Compound; Space group; Functional; ΔHf [eV per atom]
Sc-Pd-In compound Sc2PdIn; Fm-3m; DFT (r2SCAN); -0.67
molybdenum beryllium boride (Mo3Be2B2); Immm; DFT (r2SCAN); -0.42
SbTe2Se6; C2/m; r2SCAN+D4; -0.05
SrSCl; Cmce; DFT (r2SCAN); -2.17
barium silver oxide (Ba6AgO2); C2/c; r2SCAN+rVV10; -1.26
Cu2MgSiSe3S; Pmn2_1; r2SCAN+rVV10; -0.68
strontium copper selenide (SrCu3Se3); R-3; DFT (r2SCAN); -0.76
Bi2MgO4; C2/m; DFT (r2SCAN); -1.72